transition-state theory on rev-vdW-DF2//r2SCAN+rVV10 run on bare Pt(111) slab, reaction aniline → NHPh* + H* (by N-H scission), A = 1.07 nm², P = 10 Pa (remark: this method missed its lab check on sticking probabilities; assumes that the H is carried off; its electronic state is in doubt) finished: log10 of net reaction events per site per second at 150 °C, disregarding competing reactions = 2.2, log10 of net reaction events per site per second at 250 °C, disregarding competing reactions = 3.9, log10 of net reaction events per site per second at 350 °C, disregarding competing reactions = 4.3, log10 of net reaction events per site per second at 450 °C, disregarding competing reactions = 4.3
RPBE//rev-vdW-DF2 run on the reaction Ru(EtCp)(dmpd)* → Ru(EtCp)* + dmpd* on Ru(10-15), dmpd: 2,4-dimethylpentadienyl (remark: this method puts whole depositions too far uphill) finished: ΔE_r (each adsorbed species calculated separately) = -2.02 eV
harmonic transition-state theory on RPBE//rev-vdW-DF2 run on Ti(C2H5)F3* → TiF3* + C2H5* on the Al-terminated γ-TiAl (110) surface (remark: may include the slab's own magnetism) finished: lg(k_rev/s⁻¹) at 300 °C, site-normalised, unit coverages = 7.9
RPBE ΔSCF on r2SCAN+rVV10 geometries run on Rh(111) (clean surface), O atom (bonded to C and Si, and to Rh of the surface; one of 3 alike) of intact adsorbed Si(OEt)4, adsorption density 1.01 nm⁻² (remark: its lab check passed, but had no case like this; the hole is probably overscreened in this small cell) finished: O 1s binding energy (referenced to the Fermi level, calibrated to one measured line) = 532.73 eV